Relaxed structures from a DFT study of these cases:
- tetrakis(ethylmethylamido)hafnium adsorbed on 4H-SiC(0001), with one H on each top Si atom
- the reaction Si-H* + Hf(NEtMe)4 → Si-Hf(NEtMe)3* + HNEtMe (Hf(NEtMe)4 = tetrakis(ethylmethylamido)hafnium) on 4H-SiC(0001), with one H on each top Si atom
- the reaction Si-H* + Hf(NEtMe)4 → Si-NEtMe* + HfH(NEtMe)3 (Hf(NEtMe)4 = tetrakis(ethylmethylamido)hafnium) on 4H-SiC(0001), with one H on each top Si atom

They can include metastable forms and reference structures, such as a clean host or a free molecule. Learned potentials proposed many of the starting structures, and made any amorphous part.

A slab (C88H70HfN4Si76), relaxed in r2SCAN+rVV10 with the first 57 atoms held:
239
Lattice="13.4033 0 0 -6.7016 11.6076 0 0 0 32.5" pbc="T T F"
H 0 0 6
H 5.291 0.611 6
H 10.582 1.222 6
H 2.469 1.833 6
H 7.76 2.444 6
H -0.353 3.055 6
H 4.938 3.666 6
H 10.229 4.276 6
H 2.116 4.887 6
H 7.407 5.498 6
H -0.705 6.109 6
H 4.585 6.72 6
H -3.527 7.331 6
H 1.764 7.942 6
H 7.054 8.553 6
H -1.058 9.164 6
H 4.233 9.775 6
H -3.88 10.386 6
H 1.411 10.997 6
C 0 0 7.098
C 5.291 0.611 7.098
C 10.582 1.222 7.098
C 2.469 1.833 7.098
C 7.76 2.444 7.098
C -0.353 3.055 7.098
C 4.938 3.666 7.098
C 10.229 4.276 7.098
C 2.116 4.887 7.098
C 7.407 5.498 7.098
C -0.705 6.109 7.098
C 4.585 6.72 7.098
C -3.527 7.331 7.098
C 1.764 7.942 7.098
C 7.054 8.553 7.098
C -1.058 9.164 7.098
C 4.233 9.775 7.098
C -3.88 10.386 7.098
C 1.411 10.997 7.098
Si 3.527 0.407 7.729
Si 8.818 1.018 7.729
Si 0.705 1.629 7.729
Si 5.996 2.24 7.729
Si 11.287 2.851 7.729
Si 3.174 3.462 7.729
Si 8.465 4.073 7.729
Si 0.353 4.684 7.729
Si 5.644 5.295 7.729
Si -2.469 5.906 7.729
Si 2.822 6.517 7.729
Si 8.113 7.128 7.729
Si 0 7.738 7.729
Si 5.291 8.349 7.729
Si -2.822 8.96 7.729
Si 2.469 9.571 7.729
Si -5.644 10.182 7.729
Si -0.353 10.793 7.729
Si 4.938 11.404 7.729
C 3.527 0.407 9.617
C 8.818 1.018 9.617
C 0.705 1.629 9.617
C 5.996 2.24 9.617
C 11.287 2.851 9.617
C 3.174 3.462 9.617
C 8.465 4.073 9.617
C 0.353 4.684 9.616
C 5.644 5.295 9.617
C -2.469 5.906 9.617
C 2.822 6.517 9.617
C 8.113 7.128 9.617
C 0 7.738 9.617
C 5.291 8.349 9.617
C -2.822 8.96 9.617
C 2.469 9.571 9.617
C -5.644 10.182 9.617
C -0.353 10.793 9.617
C 4.938 11.404 9.617
Si 0 0 10.245
Si 5.29 0.611 10.245
Si 10.581 1.222 10.245
Si 2.469 1.833 10.245
Si 7.76 2.443 10.245
Si -0.353 3.055 10.245
Si 4.938 3.666 10.245
Si 10.229 4.276 10.246
Si 2.116 4.888 10.245
Si 7.407 5.499 10.246
Si -0.706 6.109 10.246
Si 4.585 6.72 10.246
Si -3.527 7.331 10.246
Si 1.763 7.942 10.246
Si 7.054 8.553 10.246
Si -1.058 9.164 10.246
Si 4.233 9.775 10.246
Si -3.88 10.386 10.246
Si 1.411 10.996 10.245
C 0 -0.001 12.128
C 5.29 0.61 12.129
C 10.581 1.222 12.128
C 2.469 1.833 12.128
C 7.76 2.444 12.129
C -0.353 3.055 12.128
C 4.937 3.666 12.128
C 10.229 4.276 12.129
C 2.116 4.888 12.128
C 7.407 5.499 12.13
C -0.706 6.109 12.13
C 4.585 6.72 12.129
C -3.528 7.331 12.13
C 1.763 7.942 12.13
C 7.054 8.553 12.129
C -1.059 9.164 12.13
C 4.232 9.775 12.129
C -3.88 10.386 12.129
C 1.41 10.997 12.129
Si 1.763 0.204 12.764
Si 7.054 0.815 12.763
Si 12.346 1.425 12.761
Si 4.232 2.036 12.762
Si 9.523 2.648 12.765
Si 1.411 3.258 12.762
Si 6.701 3.87 12.763
Si -1.411 4.48 12.765
Si 3.879 5.091 12.763
Si 9.171 5.701 12.765
Si 1.058 6.313 12.764
Si 6.349 6.924 12.764
Si -1.764 7.535 12.765
Si 3.527 8.146 12.765
Si -4.586 8.757 12.764
Si 0.705 9.368 12.764
Si 5.996 9.979 12.764
Si -2.117 10.589 12.764
Si 3.174 11.201 12.763
C 1.763 0.204 14.657
C 7.054 0.815 14.655
C 12.346 1.425 14.65
C 4.232 2.035 14.654
C 9.523 2.647 14.657
C 1.412 3.259 14.653
C 6.699 3.87 14.654
C -1.411 4.479 14.659
C 3.879 5.092 14.655
C 9.171 5.701 14.657
C 1.059 6.313 14.655
C 6.349 6.924 14.657
C -1.764 7.535 14.657
C 3.527 8.146 14.658
C -4.586 8.757 14.655
C 0.705 9.368 14.657
C 5.996 9.979 14.657
C -2.116 10.589 14.658
C 3.174 11.201 14.655
Si -0.001 0.001 15.272
Si 5.29 0.611 15.272
Si 10.584 1.222 15.268
Si 2.469 1.833 15.272
Si 7.757 2.445 15.27
Si -0.351 3.052 15.269
Si 4.935 3.665 15.27
Si 10.229 4.276 15.28
Si 2.116 4.887 15.272
Si 7.408 5.497 15.274
Si -0.704 6.11 15.272
Si 4.586 6.719 15.273
Si -3.529 7.331 15.272
Si 1.763 7.942 15.274
Si 7.054 8.553 15.274
Si -1.059 9.163 15.274
Si 4.232 9.776 15.273
Si -3.881 10.385 15.273
Si 1.411 10.998 15.271
H -0.005 0.006 16.763
H 5.293 0.615 16.763
H 10.597 1.221 16.756
H 2.469 1.836 16.763
H 7.746 2.451 16.759
H -0.345 3.038 16.757
H 4.926 3.661 16.759
H 10.226 4.27 16.774
H 2.113 4.886 16.763
H 7.414 5.493 16.763
H -0.698 6.115 16.762
H 4.584 6.716 16.764
H -3.535 7.337 16.762
H 1.763 7.941 16.764
H 7.054 8.555 16.764
H -1.059 9.162 16.765
H 4.231 9.778 16.764
H -3.881 10.384 16.764
H 1.412 10.999 16.763
H -0.988 4.324 18.474
H 6.26 4.318 18.505
H 9.129 2.02 18.565
H -2.546 6.16 18.568
H 6.157 6.569 18.837
H 7.876 6.956 18.907
H 9.822 0.458 19.01
H 11.685 1.998 19
H 8.065 0.708 19.064
C 9.034 1.183 19.272
H 6.743 2.812 19.28
H -0.01 2.236 19.386
C 6.475 3.853 19.477
C -1.193 4.032 19.517
C 6.966 6.869 19.505
C -2.613 5.934 19.643
C -1.027 2.532 19.656
N -2.502 4.51 19.904
H 6.718 7.856 19.904
H 5.532 3.848 20.048
H -3.569 6.332 19.997
H -0.423 4.545 20.121
H -1.814 6.501 20.145
N 7.533 4.525 20.2
N 9.169 1.656 20.633
C 7.155 5.86 20.636
H -1.216 2.201 20.681
Hf 9.287 3.67 20.84
H 0.944 10.917 20.847
H 6.223 5.809 21.226
H 7.924 6.234 21.326
H 3.334 11.501 21.363
C 9.225 0.596 21.621
C 1.218 11.426 21.772
H 7.104 0.493 22.041
H -1.78 5.662 22.357
H 9.492 1.043 22.583
H -1.215 4.014 22.624
H 1.311 10.667 22.552
H 7.479 3.255 22.809
N 9.45 4.018 22.836
C -1.652 4.886 23.114
C 8.218 3.652 23.517
C 10.429 4.535 23.767
H -0.945 5.249 23.863
H 7.753 4.514 24.02
H 8.39 2.876 24.277
H 10.026 5.425 24.28
H 10.604 3.79 24.562

A slab (C88H70HfN4Si76), relaxed in r2SCAN+rVV10 with the first 57 atoms held:
239
Lattice="13.4033 0 0 -6.7016 11.6076 0 0 0 32.5" pbc="T T F"
H 0 0 6
H 5.291 0.611 6
H 10.582 1.222 6
H 2.469 1.833 6
H 7.76 2.444 6
H -0.353 3.055 6
H 4.938 3.666 6
H 10.229 4.276 6
H 2.116 4.887 6
H 7.407 5.498 6
H -0.705 6.109 6
H 4.585 6.72 6
H -3.527 7.331 6
H 1.764 7.942 6
H 7.054 8.553 6
H -1.058 9.164 6
H 4.233 9.775 6
H -3.88 10.386 6
H 1.411 10.997 6
C 0 0 7.098
C 5.291 0.611 7.098
C 10.582 1.222 7.098
C 2.469 1.833 7.098
C 7.76 2.444 7.098
C -0.353 3.055 7.098
C 4.938 3.666 7.098
C 10.229 4.276 7.098
C 2.116 4.887 7.098
C 7.407 5.498 7.098
C -0.705 6.109 7.098
C 4.585 6.72 7.098
C -3.527 7.331 7.098
C 1.764 7.942 7.098
C 7.054 8.553 7.098
C -1.058 9.164 7.098
C 4.233 9.775 7.098
C -3.88 10.386 7.098
C 1.411 10.997 7.098
Si 3.527 0.407 7.729
Si 8.818 1.018 7.729
Si 0.705 1.629 7.729
Si 5.996 2.24 7.729
Si 11.287 2.851 7.729
Si 3.174 3.462 7.729
Si 8.465 4.073 7.729
Si 0.353 4.684 7.729
Si 5.644 5.295 7.729
Si -2.469 5.906 7.729
Si 2.822 6.517 7.729
Si 8.113 7.128 7.729
Si 0 7.738 7.729
Si 5.291 8.349 7.729
Si -2.822 8.96 7.729
Si 2.469 9.571 7.729
Si -5.644 10.182 7.729
Si -0.353 10.793 7.729
Si 4.938 11.404 7.729
C 3.527 0.407 9.617
C 8.818 1.019 9.617
C 0.705 1.629 9.617
C 5.996 2.24 9.617
C 11.287 2.851 9.617
C 3.175 3.462 9.617
C 8.465 4.073 9.617
C 0.353 4.684 9.617
C 5.643 5.295 9.617
C -2.469 5.906 9.617
C 2.822 6.517 9.617
C 8.112 7.128 9.617
C 0 7.738 9.617
C 5.291 8.349 9.617
C -2.822 8.96 9.617
C 2.469 9.571 9.617
C -5.644 10.182 9.617
C -0.353 10.793 9.617
C 4.938 11.404 9.617
Si 0 0 10.245
Si 5.291 0.611 10.246
Si 10.582 1.222 10.246
Si 2.469 1.833 10.246
Si 7.76 2.444 10.246
Si -0.353 3.055 10.246
Si 4.938 3.666 10.246
Si 10.229 4.276 10.245
Si 2.117 4.887 10.246
Si 7.407 5.498 10.245
Si -0.705 6.109 10.245
Si 4.585 6.72 10.246
Si -3.527 7.331 10.246
Si 1.764 7.942 10.245
Si 7.055 8.553 10.245
Si -1.058 9.164 10.244
Si 4.232 9.775 10.245
Si -3.88 10.386 10.246
Si 1.411 10.997 10.245
C 0 0 12.129
C 5.291 0.611 12.13
C 10.582 1.222 12.13
C 2.469 1.833 12.129
C 7.76 2.444 12.13
C -0.352 3.055 12.13
C 4.938 3.666 12.13
C 10.229 4.276 12.129
C 2.117 4.888 12.129
C 7.407 5.498 12.128
C -0.705 6.109 12.128
C 4.586 6.72 12.129
C -3.527 7.331 12.129
C 1.763 7.942 12.129
C 7.055 8.554 12.128
C -1.058 9.165 12.127
C 4.232 9.775 12.129
C -3.88 10.386 12.129
C 1.411 10.997 12.129
Si 1.764 0.204 12.763
Si 7.054 0.815 12.765
Si 12.345 1.426 12.764
Si 4.233 2.037 12.765
Si 9.523 2.647 12.764
Si 1.411 3.259 12.765
Si 6.702 3.87 12.764
Si -1.411 4.48 12.764
Si 3.88 5.091 12.765
Si 9.17 5.701 12.762
Si 1.058 6.313 12.763
Si 6.35 6.924 12.762
Si -1.763 7.535 12.761
Si 3.527 8.145 12.764
Si -4.586 8.757 12.765
Si 0.705 9.369 12.762
Si 5.996 9.979 12.763
Si -2.116 10.59 12.763
Si 3.174 11.2 12.764
C 1.764 0.204 14.654
C 7.054 0.815 14.658
C 12.345 1.425 14.658
C 4.233 2.037 14.658
C 9.524 2.647 14.657
C 1.411 3.259 14.657
C 6.702 3.87 14.657
C -1.411 4.48 14.656
C 3.881 5.092 14.657
C 9.17 5.7 14.653
C 1.058 6.313 14.655
C 6.351 6.925 14.652
C -1.762 7.535 14.65
C 3.526 8.144 14.656
C -4.585 8.757 14.66
C 0.704 9.369 14.652
C 5.995 9.979 14.653
C -2.116 10.59 14.655
C 3.174 11.2 14.656
Si 5.29 0.611 15.273
Si 10.581 1.221 15.272
Si 2.468 1.833 15.273
Si 7.76 2.445 15.274
Si -0.352 3.056 15.273
Si 4.938 3.667 15.274
Si 10.229 4.277 15.272
Si 2.117 4.889 15.274
Si 7.407 5.501 15.271
Si -0.705 6.11 15.271
Si 4.59 6.721 15.273
Si -3.524 7.328 15.267
Si 1.76 7.944 15.269
Si 7.051 8.555 15.274
Si -1.059 9.164 15.27
Si 4.232 9.773 15.272
Si -3.88 10.387 15.272
Si 1.411 10.996 15.272
Si -6.701 11.606 15.27
H 5.289 0.609 16.764
H 10.578 1.219 16.763
H 2.466 1.83 16.764
H 7.76 2.445 16.765
H -0.353 3.058 16.763
H 4.939 3.667 16.765
H 10.228 4.279 16.763
H 2.118 4.891 16.765
H 7.406 5.503 16.763
H -0.707 6.113 16.762
H 4.612 6.723 16.761
H -3.505 7.311 16.752
H 1.744 7.951 16.757
H 7.032 8.564 16.764
H -1.061 9.161 16.761
H 4.229 9.769 16.762
H -3.879 10.398 16.763
H 1.413 10.994 16.763
H -6.693 11.599 16.761
H 3.126 7.177 18.376
H -4.223 8.718 18.45
H 12.385 1.355 18.574
H 8.057 7.377 18.563
H 5.512 10.507 18.725
H 4.619 5.403 18.812
H -3.059 6.634 19.148
H 3.967 11.253 19.105
C 8.689 8.038 19.165
H 3.243 8.696 19.282
C 3.357 7.613 19.359
H 6.995 5.733 19.481
C 4.997 11.119 19.482
C 12.383 0.874 19.555
C 4.855 5.815 19.807
N 4.696 7.258 19.789
H -4.523 10.643 19.833
H 0.014 0.769 19.887
C -3.65 7.201 19.872
H 2.588 7.24 20.056
N 7.845 8.804 20.058
H 11.866 1.542 20.245
C 6.257 5.386 20.207
H 6.329 4.299 20.26
H -2.961 7.827 20.442
H 4.122 5.362 20.498
H 9.285 6.496 20.562
C -4.876 9.959 20.621
N 4.976 10.378 20.733
Hf 5.936 8.585 20.753
H 6.526 5.782 21.193
H -4.009 9.686 21.237
H -5.556 10.53 21.265
H 3.201 11.275 21.447
C 4.219 11.025 21.783
H 11.384 0.349 22.137
H 4.053 7.406 22.642
H 4.134 10.361 22.645
N 6.052 8.043 22.707
H 8.101 8.275 22.941
C 4.875 7.499 23.359
C 7.222 8.087 23.566
H 5.069 6.496 23.769
H 7.379 7.1 24.032
H 4.514 8.127 24.184
H 7.021 10.141 24.214
C 7.15 9.152 24.658
H 6.316 8.976 25.338
H 8.066 9.157 25.253

A slab (C88H70HfN4Si76), relaxed in r2SCAN+rVV10 with the first 57 atoms held:
239
Lattice="13.4033 0 0 -6.7016 11.6076 0 0 0 32.5" pbc="T T F"
H 0 0 6
H 5.291 0.611 6
H 10.582 1.222 6
H 2.469 1.833 6
H 7.76 2.444 6
H -0.353 3.055 6
H 4.938 3.666 6
H 10.229 4.276 6
H 2.116 4.887 6
H 7.407 5.498 6
H -0.705 6.109 6
H 4.585 6.72 6
H -3.527 7.331 6
H 1.764 7.942 6
H 7.054 8.553 6
H -1.058 9.164 6
H 4.233 9.775 6
H -3.88 10.386 6
H 1.411 10.997 6
C 0 0 7.098
C 5.291 0.611 7.098
C 10.582 1.222 7.098
C 2.469 1.833 7.098
C 7.76 2.444 7.098
C -0.353 3.055 7.098
C 4.938 3.666 7.098
C 10.229 4.276 7.098
C 2.116 4.887 7.098
C 7.407 5.498 7.098
C -0.705 6.109 7.098
C 4.585 6.72 7.098
C -3.527 7.331 7.098
C 1.764 7.942 7.098
C 7.054 8.553 7.098
C -1.058 9.164 7.098
C 4.233 9.775 7.098
C -3.88 10.386 7.098
C 1.411 10.997 7.098
Si 3.527 0.407 7.729
Si 8.818 1.018 7.729
Si 0.705 1.629 7.729
Si 5.996 2.24 7.729
Si 11.287 2.851 7.729
Si 3.174 3.462 7.729
Si 8.465 4.073 7.729
Si 0.353 4.684 7.729
Si 5.644 5.295 7.729
Si -2.469 5.906 7.729
Si 2.822 6.517 7.729
Si 8.113 7.128 7.729
Si 0 7.738 7.729
Si 5.291 8.349 7.729
Si -2.822 8.96 7.729
Si 2.469 9.571 7.729
Si -5.644 10.182 7.729
Si -0.353 10.793 7.729
Si 4.938 11.404 7.729
C 3.527 0.407 9.617
C 8.818 1.018 9.617
C 0.705 1.629 9.617
C 5.996 2.24 9.617
C 11.287 2.851 9.617
C 3.174 3.462 9.617
C 8.465 4.073 9.617
C 0.353 4.684 9.616
C 5.644 5.295 9.617
C -2.469 5.906 9.616
C 2.822 6.517 9.617
C 8.113 7.128 9.617
C 0 7.739 9.616
C 5.291 8.349 9.617
C -2.822 8.961 9.617
C 2.469 9.571 9.617
C -5.644 10.182 9.617
C -0.353 10.793 9.617
C 4.938 11.404 9.617
Si 0 0 10.246
Si 5.291 0.611 10.246
Si 10.582 1.222 10.246
Si 2.469 1.833 10.246
Si 7.76 2.443 10.245
Si -0.353 3.055 10.245
Si 4.938 3.666 10.246
Si 10.229 4.277 10.245
Si 2.116 4.888 10.246
Si 7.407 5.498 10.245
Si -0.706 6.109 10.245
Si 4.585 6.72 10.246
Si -3.527 7.332 10.246
Si 1.763 7.942 10.245
Si 7.054 8.553 10.246
Si -1.058 9.164 10.245
Si 4.233 9.775 10.246
Si -3.88 10.386 10.246
Si 1.411 10.997 10.246
C 0 0 12.13
C 5.29 0.611 12.129
C 10.582 1.222 12.129
C 2.469 1.833 12.129
C 7.759 2.444 12.129
C -0.352 3.054 12.128
C 4.938 3.666 12.13
C 10.228 4.276 12.128
C 2.116 4.888 12.129
C 7.407 5.498 12.128
C -0.706 6.11 12.128
C 4.584 6.72 12.13
C -3.528 7.331 12.129
C 1.763 7.942 12.128
C 7.054 8.554 12.129
C -1.059 9.164 12.129
C 4.232 9.775 12.13
C -3.88 10.386 12.13
C 1.411 10.997 12.13
Si 1.764 0.204 12.765
Si 7.054 0.815 12.765
Si 12.345 1.426 12.764
Si 4.232 2.037 12.764
Si 9.523 2.647 12.763
Si 1.411 3.259 12.763
Si 6.702 3.87 12.764
Si -1.411 4.48 12.761
Si 3.879 5.091 12.766
Si 9.17 5.702 12.763
Si 1.058 6.313 12.763
Si 6.349 6.924 12.762
Si -1.764 7.535 12.764
Si 3.526 8.146 12.764
Si -4.585 8.757 12.764
Si 0.705 9.368 12.764
Si 5.996 9.979 12.765
Si -2.117 10.59 12.764
Si 3.174 11.201 12.765
C 1.764 0.205 14.658
C 7.054 0.815 14.657
C 12.345 1.426 14.656
C 4.232 2.037 14.657
C 9.523 2.647 14.655
C 1.411 3.26 14.653
C 6.702 3.87 14.656
C -1.412 4.479 14.652
C 3.879 5.092 14.66
C 9.17 5.703 14.655
C 1.057 6.314 14.653
C 6.351 6.925 14.652
C -1.764 7.534 14.656
C 3.526 8.146 14.655
C -4.585 8.757 14.657
C 0.706 9.368 14.656
C 5.996 9.979 14.658
C -2.116 10.589 14.655
C 3.175 11.201 14.658
Si 0 0.002 15.274
Si 5.29 0.611 15.273
Si 10.582 1.223 15.274
Si 2.468 1.836 15.273
Si 7.76 2.445 15.273
Si -0.351 3.056 15.269
Si 4.938 3.666 15.274
Si 10.228 4.276 15.269
Si 2.112 4.889 15.277
Si 7.407 5.499 15.272
Si -0.706 6.107 15.268
Si 4.587 6.722 15.269
Si -3.527 7.331 15.273
Si 1.763 7.941 15.273
Si 7.054 8.553 15.272
Si -1.058 9.164 15.271
Si 4.232 9.774 15.274
Si -3.879 10.386 15.273
Si 1.41 10.996 15.273
H -0.001 0.005 16.765
H 5.289 0.61 16.763
H 10.583 1.227 16.765
H 2.467 1.84 16.765
H 7.762 2.447 16.764
H -0.346 3.061 16.759
H 4.944 3.659 16.765
H 10.225 4.276 16.757
H 2.091 4.895 16.765
H 7.405 5.5 16.763
H -0.707 6.092 16.758
H 4.6 6.732 16.757
H -3.525 7.33 16.764
H 1.764 7.937 16.764
H 7.053 8.55 16.763
H -1.06 9.169 16.759
H 4.231 9.771 16.765
H -3.877 10.385 16.764
H 1.409 10.994 16.764
H 3.941 5.266 18.396
H -1.784 3.526 18.558
H 0.052 7.252 18.596
H -2.2 5.974 18.746
H 3.48 7.569 18.673
H 0.518 2.595 18.98
H 2.818 4.078 19.016
H -1.391 8.184 19.006
H 0.213 8.946 19.064
H 9.773 5.058 19.224
C 3.417 4.947 19.31
C -0.339 8.018 19.283
C -1.771 4.013 19.547
C -2.597 5.283 19.493
C 3.177 7.315 19.7
N 2.535 6.012 19.759
H 5.1 3.731 19.948
C 0.36 3.013 19.985
N -0.405 4.248 19.963
H 2.493 8.096 20.045
H 11.159 3.293 20.236
C 4.448 4.511 20.35
H 4.079 7.375 20.326
H 1.352 3.169 20.433
H -2.596 5.795 20.459
H -0.137 2.241 20.592
H 5.079 5.345 20.661
Hf 0.718 5.786 20.694
N -0.193 7.606 20.667
H 3.947 4.119 21.239
H -0.236 9.59 21.319
H -1.78 8.758 21.402
C -0.698 8.62 21.567
N 1.128 5.22 22.604
H -0.137 3.574 22.681
H 2.736 6.571 22.663
C -0.441 8.301 23.026
H 0.63 8.233 23.226
C 2.239 5.837 23.305
H -0.891 7.348 23.305
C 0.518 4.135 23.355
H 2.995 5.092 23.595
H 1.301 3.435 23.691
H -0.859 9.083 23.663
H 1.927 6.364 24.217
H -1.139 5.204 24.253
C -0.298 4.582 24.565
H -0.695 3.715 25.098
H 0.304 5.156 25.271

A slab (C88H70HfN4Si76), relaxed in r2SCAN+rVV10 with the first 57 atoms held:
239
Lattice="13.4033 0 0 -6.7016 11.6076 0 0 0 32.5" pbc="T T F"
H 0 0 6
H 5.291 0.611 6
H 10.582 1.222 6
H 2.469 1.833 6
H 7.76 2.444 6
H -0.353 3.055 6
H 4.938 3.666 6
H 10.229 4.276 6
H 2.116 4.887 6
H 7.407 5.498 6
H -0.705 6.109 6
H 4.585 6.72 6
H -3.527 7.331 6
H 1.764 7.942 6
H 7.054 8.553 6
H -1.058 9.164 6
H 4.233 9.775 6
H -3.88 10.386 6
H 1.411 10.997 6
C 0 0 7.098
C 5.291 0.611 7.098
C 10.582 1.222 7.098
C 2.469 1.833 7.098
C 7.76 2.444 7.098
C -0.353 3.055 7.098
C 4.938 3.666 7.098
C 10.229 4.276 7.098
C 2.116 4.887 7.098
C 7.407 5.498 7.098
C -0.705 6.109 7.098
C 4.585 6.72 7.098
C -3.527 7.331 7.098
C 1.764 7.942 7.098
C 7.054 8.553 7.098
C -1.058 9.164 7.098
C 4.233 9.775 7.098
C -3.88 10.386 7.098
C 1.411 10.997 7.098
Si 3.527 0.407 7.729
Si 8.818 1.018 7.729
Si 0.705 1.629 7.729
Si 5.996 2.24 7.729
Si 11.287 2.851 7.729
Si 3.174 3.462 7.729
Si 8.465 4.073 7.729
Si 0.353 4.684 7.729
Si 5.644 5.295 7.729
Si -2.469 5.906 7.729
Si 2.822 6.517 7.729
Si 8.113 7.128 7.729
Si 0 7.738 7.729
Si 5.291 8.349 7.729
Si -2.822 8.96 7.729
Si 2.469 9.571 7.729
Si -5.644 10.182 7.729
Si -0.353 10.793 7.729
Si 4.938 11.404 7.729
C 3.527 0.407 9.617
C 8.818 1.018 9.617
C 0.705 1.629 9.617
C 5.996 2.24 9.617
C 11.287 2.851 9.617
C 3.174 3.462 9.617
C 8.465 4.073 9.617
C 0.353 4.684 9.617
C 5.644 5.295 9.617
C -2.469 5.906 9.617
C 2.822 6.517 9.617
C 8.113 7.128 9.617
C 0 7.738 9.617
C 5.291 8.349 9.617
C -2.822 8.96 9.617
C 2.469 9.571 9.617
C -5.643 10.182 9.617
C -0.353 10.793 9.617
C 4.938 11.404 9.616
Si 0 0 10.245
Si 5.29 0.611 10.246
Si 10.581 1.222 10.245
Si 2.469 1.833 10.245
Si 7.76 2.444 10.245
Si -0.353 3.055 10.245
Si 4.938 3.666 10.245
Si 10.229 4.276 10.245
Si 2.116 4.887 10.245
Si 7.407 5.498 10.246
Si -0.706 6.109 10.246
Si 4.586 6.72 10.246
Si -3.527 7.331 10.246
Si 1.763 7.942 10.245
Si 7.054 8.553 10.246
Si -1.058 9.164 10.246
Si 4.233 9.775 10.245
Si -3.88 10.385 10.246
Si 1.411 10.996 10.246
C 0 0 12.128
C 5.29 0.611 12.129
C 10.581 1.222 12.128
C 2.469 1.833 12.129
C 7.76 2.444 12.128
C -0.352 3.055 12.129
C 4.938 3.666 12.129
C 10.229 4.276 12.129
C 2.117 4.887 12.129
C 7.407 5.498 12.129
C -0.706 6.109 12.129
C 4.585 6.72 12.129
C -3.527 7.331 12.129
C 1.763 7.942 12.128
C 7.054 8.553 12.129
C -1.058 9.164 12.13
C 4.233 9.775 12.128
C -3.88 10.385 12.129
C 1.411 10.997 12.129
Si 1.765 0.204 12.762
Si 7.054 0.815 12.763
Si 12.345 1.426 12.761
Si 4.233 2.037 12.764
Si 9.523 2.647 12.764
Si 1.411 3.258 12.764
Si 6.701 3.869 12.762
Si -1.411 4.48 12.764
Si 3.88 5.091 12.764
Si 9.171 5.702 12.763
Si 1.058 6.312 12.762
Si 6.349 6.924 12.765
Si -1.764 7.535 12.765
Si 3.527 8.146 12.762
Si -4.586 8.756 12.765
Si 0.705 9.367 12.764
Si 5.996 9.978 12.763
Si -2.116 10.589 12.765
Si 3.175 11.2 12.763
C 1.765 0.204 14.652
C 7.054 0.815 14.654
C 12.344 1.427 14.652
C 4.233 2.037 14.657
C 9.523 2.647 14.657
C 1.411 3.258 14.657
C 6.701 3.868 14.653
C -1.411 4.48 14.657
C 3.88 5.092 14.657
C 9.172 5.702 14.654
C 1.058 6.311 14.653
C 6.349 6.924 14.658
C -1.764 7.535 14.658
C 3.527 8.146 14.651
C -4.586 8.757 14.657
C 0.706 9.367 14.657
C 5.996 9.978 14.654
C -2.116 10.589 14.658
C 3.175 11.2 14.656
Si 0.001 0.002 15.263
Si 5.291 0.611 15.273
Si 10.583 1.221 15.272
Si 2.469 1.832 15.272
Si 7.759 2.443 15.272
Si -0.353 3.054 15.272
Si 4.938 3.667 15.273
Si 10.229 4.277 15.272
Si 2.116 4.888 15.272
Si 7.408 5.496 15.268
Si -0.704 6.109 15.273
Si 4.583 6.723 15.274
Si -3.528 7.331 15.273
Si 1.765 7.939 15.269
Si 7.053 8.553 15.276
Si -1.058 9.164 15.275
Si 4.233 9.773 15.27
Si -3.881 10.386 15.273
Si 1.41 10.998 15.271
H 0.007 0.014 16.749
H 5.294 0.611 16.764
H 10.588 1.219 16.764
H 2.466 1.829 16.763
H 7.757 2.443 16.763
H -0.355 3.05 16.763
H 4.941 3.669 16.764
H 10.228 4.278 16.763
H 2.116 4.889 16.763
H 7.414 5.485 16.756
H -0.701 6.11 16.764
H 4.574 6.736 16.763
H -3.529 7.331 16.765
H 1.766 7.925 16.758
H 7.048 8.556 16.768
H -1.056 9.164 16.766
H 4.235 9.765 16.759
H -3.885 10.388 16.764
H 1.406 11.009 16.76
H 2.081 9.408 18.437
H 5.82 5.747 18.484
H 7.933 6.908 18.541
H 5.822 10.258 18.573
H 3.373 10.484 18.935
H 12.139 0.309 19.03
H -6.284 11.348 19.062
H -5.212 9.298 19.203
C 2.595 9.816 19.321
C 6.079 11.06 19.282
H 1.937 7.178 19.406
C 5.658 6.067 19.523
H 1.172 11.436 19.496
C 7.743 7.216 19.583
H 4.575 6.141 19.662
H -3.824 8.334 19.718
N 6.317 7.33 19.81
C -4.894 8.493 19.868
N 3.227 8.732 20.055
C 1.602 10.653 20.126
H 6.028 5.258 20.173
H 8.149 6.4 20.207
C 2.315 7.64 20.332
H 0.777 10.05 20.509
N 5.928 10.598 20.646
H -0.856 1.795 20.757
Hf 5.155 8.727 20.758
H 2.813 6.858 20.914
H 1.441 7.953 20.92
H -5.047 8.828 20.898
H 2.1 11.129 20.973
H 0.842 0.073 21.426
C 6.473 11.509 21.634
C 12.461 1.249 21.698
H 11.398 1.112 21.912
H 6.759 6.719 22.357
H -0.51 1.873 22.483
H 6.419 11.021 22.612
N 5.228 8.12 22.709
H 2.704 9.305 22.687
H 3.948 10.538 22.921
C 6.144 7.094 23.177
C 3.438 9.694 23.395
H 5.605 6.239 23.614
C 4.426 8.619 23.811
H 6.816 7.481 23.958
H 3.877 7.787 24.284
H 2.902 10.078 24.265
H 5.092 9.018 24.595
